{"formula": "PtPd2Ni3Si3(010) slab", "sg": "Amm2", "case": "10.5 Å film", "xc": "MACE-MPA-0 (machine-learned potential)", "surface formation energy [J/m²]": 1.66}
{"formula": "fluorite-type nickel disilicide", "case": "neutral antisite silicon on the nickel sublattice, 24-atom cell, Ni-rich", "xc": "DFT-PBEsol", "defect formation energy [eV]": 3.67}
{"formula": "NaLi3H4", "sg": "Pm-3m", "xc": "PET-OMAD-S (machine-learned potential)", "Hill shear modulus [GPa]": 22.38, "Young's modulus E in the Hill approximation [GPa]": 56.38, "mixing energy relative to LiH and NaH in the Fm-3m structure [meV per atom]": 59.33}
{"formula": "fcc cobalt(110) slab", "case": "15.0 Å film", "xc": "EAM (force field)", "surface formation energy [J/m²]": 2.60, "expt.": "Co (Fm-3m): mean surface energy = 2.282 J/m² (high temperature, near melting point)"}
{"formula": "In2GaAl2As5", "sg": "R3m", "xc": "DFT-PBEsol", "remark": "without LO-TO splitting", "highest phonon wavenumber at q = 0 (without LO–TO splitting) [cm⁻¹]": 363}
{"formula": "zinc sulphide", "sg": "Cm", "case": "neutral vacant zinc site (site 1 of 5), 30-atom cell", "xc": "DFT-r2SCAN", "remark": "doubtful", "net spin magnetisation per cell [μB]": 0.192, "maximum local spin moment [μB]": 0.037}
{"formula": "WZ indium(III) phosphide(10-10) slab", "case": "7.3 Å film", "xc": "HSE06@PBE", "valence band maximum below the vacuum level [eV]": 5.60, "expt.": "InP (F-43m): ionisation energy = 5.7 eV (photoemission threshold)"}
{"formula": "hexagonal Na3Sb", "sg": "P63/mmc", "case": "Bi substituting for Sb, 1 in 6", "xc": "DFT-PBEsol", "theoretical largest eigenvalue gap in the neighborhood of the Fermi level [eV]": 0.300, "theoretical occupied-unoccupied gap [eV]": 0.300, "expt.": "Na3Sb (hexagonal, P63/mmc): band gap = 1.1 eV (n-type photocathode)"}
{"formula": "tantala", "sg": "Cmmm", "xc": "PBE0@PBE", "theoretical energy band gap [eV]": 4.61, "expt.": "Ta2O5 (phase not stated): band gap = 3.9 eV"}
{"formula": "titanium monosilicide(010) slab", "sg": "Cmmm", "case": "4.2 Å film", "xc": "DFT-PBE", "surface formation energy [J/m²]": 1.05}
{"formula": "zinc-blende gallium(III) nitride(110) slab", "sg": "F-43m", "case": "8.0 Å film", "xc": "DFT-PBEsol", "electron affinity χ [eV]": 4.27, "expt.": "GaN (P63mc): electron affinity = 4.1 eV (n-type)"}
{"formula": "InCr3O4Cl4", "sg": "Pmm2", "case": "sheet, 1 layer", "xc": "r²SCAN+rVV10", "total magnetic moment per atom [μB/atom]": 0.75}
{"formula": "tetragonal WSi2", "sg": "I4/mmm", "case": "(110) surface, 11.4 Å film", "xc": "DFT-r2SCAN", "E_vac − EF [eV]": 4.26, "expt.": "WSi2 (I4/mmm): work function = 4.62 eV"}
{"formula": "beta-pyrochlore CsOs2O6", "case": "neutral interstitial cesium, 36-atom cell", "xc": "rev-vdW-DF2", "remark": "doubtful: the average over energy may be far from the value at the Fermi level itself, and can even change the other way", "DOS within ~0.4 eV of EF [states/eV per atom]": 0.536}
{"formula": "NiPtF6", "sg": "R-3", "case": "neutral antisite platinum on the nickel sublattice, 32-atom cell", "xc": "DFT-PBEsol", "net spin magnetisation per cell [μB]": 5.926, "maximum local spin moment [μB]": 1.621}
{"formula": "tungsten digermanide(001) slab", "sg": "I4/mmm", "case": "12.3 Å film", "xc": "DFT-PBEsol", "surface formation energy [J/m²]": 1.83}
{"formula": "rock-salt tin monoselenide(110) slab", "sg": "Fm-3m", "case": "10.5 Å film", "xc": "WC", "remark": "doubtful: it includes the strain energy of another functional's geometry", "surface formation energy [J/m²]": 0.47}
{"formula": "WSTe", "sg": "P-6m2", "case": "neutral vacant sulfur site, under -1.2% of biaxial strain in the (0001) plane, 24-atom cell, from the pure elements", "xc": "MACE-MPA-0+D3(BJ) (machine-learned potential)", "defect formation energy [eV]": 3.67}
{"formula": "zirconium", "case": "(0001) film, about 8 Å thick", "xc": "PBE+SOC", "DOS within ~0.2 eV of EF [states/eV per atom]": 1.367}
{"formula": "Al3PAs2", "sg": "Cm", "case": "neutral vacant aluminum site (site 4 of 6), 36-atom cell", "xc": "PBE+D3", "remark": "doubtful: the moment doesn't fit the electron count, so bands are partly filled on this k-mesh", "theoretical largest eigenvalue gap in the neighborhood of the Fermi level [eV]": 1.160, "theoretical occupied-unoccupied gap [eV]": 0.000}
{"formula": "MgIn2TiN4(11-20) slab", "sg": "P-6m2", "case": "3.5 Å film", "xc": "DFT-PBEsol", "valence band maximum below the vacuum level [eV]": 4.21}
{"formula": "Al3In", "sg": "Pm-3m", "xc": "SevenNet-0 (machine-learned potential)", "mixing energy relative to Al and In in the Fm-3m structure [meV per atom]": 162.1}
{"formula": "Mg2Ti3O8", "sg": "C2/m", "case": "(100) surface, 14.6 Å film", "xc": "DFT-PBE", "electron affinity χ [eV]": 3.19}
{"formula": "Ba6SiGeO10", "sg": "I-42m", "xc": "DFT-PBE", "mean atomic volume [Å^3/atom]": 18.0}